Simulation summary

La2BC2 (space group C2/m, No. 12) by r2SCAN → D(EF) 0.27 per eV per atom
V4FeGaC2 (space group P-6m2, No. 187) by r2SCAN → D(EF) 0.47 per eV per atom